compound & system & functional & quadrupole coupling constant C_Q(²⁷Al) [MHz] & spin density integrated over the atom's Voronoi cell [electrons] \\
\hline
w-aluminum nitride & Sb_N center, charge +1, spin 1/2, about C3v symmetry, nucleus: Al with 3 N at 1.86 to 1.87 Å and 1 Sb at 2.39 Å, 2.39 Å from the atom with the most spin, mean of 3 alike & DD-PBE0 on HSE06 geometries & 6.97 & 0.018 \\